DFT results

r2SCAN run on Sr3CaPd4Cu2Ge6 (Cm) finished: mean bond length at the Ca site for 14-fold coordination = 3.285 angstrom, mean bond length at the Sr site for 14-fold coordination = 3.328 angstrom